At the r2SCAN meta-GGA level, Y2Cu3GaAl4 [P-4m2] shows a mean Bader basin volume (Y) of 16.2 Å³, a mean Bader basin volume (Cu) of 24.2 Å³, a mean Bader basin volume (Ga) of 23.9 Å³ and a mean Bader basin volume (Al) of 11.4 Å³. According to r2SCAN meta-GGA, Fe2Pt5Al [Pbam] has a mean Bader basin volume (Fe) of 9.6 Å³, a mean Bader basin volume (Pt) of 18.3 Å³ and a mean Bader basin volume (Al) of 4.6 Å³. According to r2SCAN+U, Li2VBr2Cl2 [Cmmm] has a mean Bader basin volume (Li) of 3.9 Å³, a mean Bader basin volume (V) of 11.7 Å³, a mean Bader basin volume (Br) of 34.0 Å³ and a mean Bader basin volume (Cl) of 30.6 Å³. At the r2SCAN meta-GGA level, CaLaCo2Ge4 [Amm2] shows a mean Bader basin volume (Ca) of 13.7 Å³, a mean Bader basin volume (La) of 21.4 Å³, a mean Bader basin volume (Co) of 14.8 Å³ and a mean Bader basin volume (Ge) of 21.4 Å³. At the r2SCAN+rVV10 level, RbHgRhCl6 [P312] shows a mean Bader basin volume (Rb) of 28.5 Å³, a mean Bader basin volume (Hg) of 20.4 Å³, a mean Bader basin volume (Rh) of 13.1 Å³ and a mean Bader basin volume (Cl) of 30.2 Å³. At the r2SCAN+rVV10 level, C11H8Br2N4 [Cc] shows a mean Bader basin volume (C) of 9.4 Å³, a mean Bader basin volume (H) of 5.6 Å³, a mean Bader basin volume (N) of 16.3 Å³ and a mean Bader basin volume (Br) of 34.3 Å³. At the r2SCAN+rVV10 level, NaW2O2F9 [P2/c] shows a mean Bader basin volume (Na) of 8.2 Å³, a mean Bader basin volume (W) of 8.8 Å³, a mean Bader basin volume (O) of 16.6 Å³ and a mean Bader basin volume (F) of 15.9 Å³. According to r2SCAN meta-GGA, La2Co2Ni [C2/m] has a mean Bader basin volume (La) of 22.5 Å³, a mean Bader basin volume (Ni) of 18.1 Å³ and a mean Bader basin volume (Co) of 17.4 Å³. According to r2SCAN+rVV10, Ba2BiFeS5 [Pnma] has a mean Bader basin volume (Ba) of 26.4 Å³, a mean Bader basin volume (Bi) of 23.3 Å³, a mean Bader basin volume (Fe) of 11.3 Å³ and a mean Bader basin volume (S) of 30.0 Å³. According to r2SCAN meta-GGA, Li3CeY2Se6 [C2/m] has a mean Bader basin volume (Li) of 4.2 Å³, a mean Bader basin volume (Ce) of 20.6 Å³, a mean Bader basin volume (Y) of 15.1 Å³ and a mean Bader basin volume (Se) of 37.4 Å³. According to r2SCAN+rVV10, EuAg2SnSe4 [I222] has a mean Bader basin volume (Ag) of 21.6 Å³, a mean Bader basin volume (Eu) of 22.2 Å³, a mean Bader basin volume (Sn) of 19.2 Å³ and a mean Bader basin volume (Se) of 30.7 Å³. According to r2SCAN meta-GGA, Nd2Ir3Ge5 [Ibam] has a mean Bader basin volume (Nd) of 18.8 Å³, a mean Bader basin volume (Ir) of 22.1 Å³ and a mean Bader basin volume (Ge) of 16.2 Å³. According to r2SCAN meta-GGA, VWRhPt [Pmmm] has a mean Bader basin volume (V) of 9.4 Å³, a mean Bader basin volume (W) of 14.4 Å³, a mean Bader basin volume (Rh) of 15.4 Å³ and a mean Bader basin volume (Pt) of 18.0 Å³. According to r2SCAN meta-GGA, ZnGaAl2 [P6_3/mmc] has a mean Bader basin volume (Zn) of 16.9 Å³, a mean Bader basin volume (Ga) of 18.5 Å³ and a mean Bader basin volume (Al) of 13.9 Å³. At the r2SCAN meta-GGA level, LaAu11Zn [C2/m] shows a mean Bader basin volume (La) of 21.1 Å³, a mean Bader basin volume (Au) of 19.4 Å³ and a mean Bader basin volume (Zn) of 11.2 Å³. According to r2SCAN+rVV10, Ba6AsTe2I3 [C2/m] has a mean Bader basin volume (Ba) of 30.8 Å³, a mean Bader basin volume (As) of 48.1 Å³, a mean Bader basin volume (Te) of 54.2 Å³ and a mean Bader basin volume (I) of 53.6 Å³.